Compound, Space group, Functional, Result
Tl2PbSiO4, "Pmn2_1, no. 31", r2SCAN+rVV10, effective hole mass parallel to a 1.0 m_0; m_h* (∥ c) 1.1 m_0; m_h* (∥ b) 2.3 m_0
C2H2N4O12, "P2_1/c, no. 14", r2SCAN+rVV10, hole effective mass m_h* normal to the (001) plane 4.0 m_0; m_h* (∥ b) 5.2 m_0; effective hole mass parallel to a 11 m_0
(NH4)2SO3·H2O, "P2_1/c, no. 14", r2SCAN+rVV10, hole effective mass at 2 degrees from the crystallographic a direction 13 m_0; hole effective mass m_h* at 2° from the (001) normal 21 m_0; m_h* (∥ b) 23 m_0
KYbP2O7·2H2O, "P2_1/c, no. 14", r2SCAN, m_h* (∥ b) 32 m_0; effective mass of holes in the [10−1] direction 46 m_0
K3LiPd2O6, "C2/m, no. 12", r2SCAN, hole effective mass at 4 degrees from the crystallographic a direction 1.6 m_0; m_h* (∥ b) 1.8 m_0; hole effective mass m_h* at 4° from the (001) normal 7.7 m_0
K2CaCl4, "Pbam, no. 55", r2SCAN+rVV10, m_h* (∥ b) 2.3 m_0; m_h* (∥ c) 3.2 m_0; effective hole mass parallel to a 5.4 m_0
KVO2(SO4), "P2_12_12_1, no. 19", r2SCAN, m_h* (∥ b) 23 m_0; m_h* (∥ c) 38 m_0
LiGdTe2, "R-3m, no. 166", r2SCAN+rVV10, ab-plane hole mass 1.5 m_0; m_h* (∥ c) 0.29 m_0
Na4Pd3O8, "R-3m, no. 166", r2SCAN, ab-plane hole mass 5.6 m_0; m_h* (∥ c) 4.4 m_0
Ba2AsAt, R-3m, r2SCAN+rVV10, ab-plane hole mass 3.4 m_0; m_h* (∥ c) 8.4 m_0
Ag3RuI2F6, C2/m, r2SCAN, m_h* (∥ b) 0.81 m_0; hole effective mass m_h* at 11° from the (001) normal 0.98 m_0; hole effective mass at 11 degrees from the crystallographic a direction 1.4 m_0
HgCdAsBr, "Pmma, no. 51", r2SCAN+rVV10, m_h* (∥ b) 0.19 m_0; effective hole mass parallel to a 2.1 m_0; m_h* (∥ c) 6.7 m_0
C11H14N2O6S, "P2_1, no. 4", r2SCAN+rVV10, effective hole mass parallel to a 4.2 m_0
Ba5(BO3)3Cl, C2221, r2SCAN, effective hole mass parallel to a 2.2 m_0; m_h* (∥ b) 5.0 m_0; m_h* (∥ c) 7.0 m_0
MgFeAlO4, "Imma, no. 74", r2SCAN+U, effective hole mass parallel to a 0.72 m_0; m_h* (∥ c) 5.3 m_0; m_h* (∥ b) 12 m_0
CsAgCl2, P4/nmm, r2SCAN+rVV10, ab-plane hole mass 1.1 m_0
La3ScSe6, "Pnnm, no. 58", r2SCAN+rVV10, m_h* (∥ b) 0.26 m_0; m_h* (∥ c) 0.84 m_0; effective hole mass parallel to a 1.2 m_0
Sr2AgNpO6, "C2/m, no. 12", r2SCAN, m_h* (∥ b) 1.3 m_0; m_h* (∥ c) 1.8 m_0
rhodium orthovanadate (RhVO4), "I4_1md, no. 109", r2SCAN, ab-plane hole mass 1.4 m_0; m_h* (∥ c) 1.0 m_0
CaV4O8, "Cm, no. 8", r2SCAN+U, m_h* (∥ b) 5.9 m_0; effective hole mass parallel to a 9.4 m_0
Ba2TaN3, "Cmce, no. 64", r2SCAN, effective hole mass parallel to a 1.1 m_0; m_h* (∥ c) 2.8 m_0; m_h* (∥ b) 3.6 m_0
Na3Ag2SbO6, "C2/m, no. 12", r2SCAN, hole effective mass at 2 degrees from the crystallographic a direction 4.0 m_0; m_h* (∥ b) 4.8 m_0; hole effective mass m_h* at 2° from the (001) normal 48 m_0
LaTiTaO6, C2, r2SCAN, effective hole mass along a direction tilted 12° from the c axis 2.8 m_0; valence-band hole effective mass at an angle of 12° to the reciprocal axis a* 4.6 m_0; m_h* (∥ b) 5.1 m_0
EuF3, Pnma, r2SCAN, m_h* (∥ c) 16 m_0; effective hole mass parallel to a 31 m_0; m_h* (∥ b) 46 m_0
BaSrAg2Se2F2, "P4mm, no. 99", r2SCAN, ab-plane hole mass 0.65 m_0; m_h* (∥ c) 34 m_0
LiTi(CO3)(PO4), P21, r2SCAN, m_h* (∥ b) 13 m_0; hole effective mass at 13 degrees from the crystallographic a direction 25 m_0; hole effective mass m_h* at 13° from the (001) normal 37 m_0
LiSrGaN2, "C2/m, no. 12", r2SCAN, m_h* (∥ b) 1.4 m_0; effective mass of holes in a direction inclined at 29° to [10−1] 2.0 m_0; effective mass of holes in a direction inclined at 9° to [101] 3.5 m_0
RbCuBr2F, "P2_1/m, no. 11", r2SCAN+rVV10, m_h* (∥ b) 1.0 m_0; m_h* (∥ c) 22 m_0
Mn(BF4)F, "C2/c, no. 15", r2SCAN+U, effective hole mass along a direction tilted 2° from the c axis 3.3 m_0; m_h* (∥ b) 48 m_0
Rb4UBr7, "C2/m, no. 12", r2SCAN+U, m_h* (∥ b) 3.5 m_0
BaPbBr2F2, P4mm, r2SCAN, ab-plane hole mass 2.5 m_0; m_h* (∥ c) 13 m_0
TlAgCd2Cl8, P2/m, r2SCAN+rVV10, effective mass of holes in the [10−1] direction 0.64 m_0; m_h* (∥ b) 5.5 m_0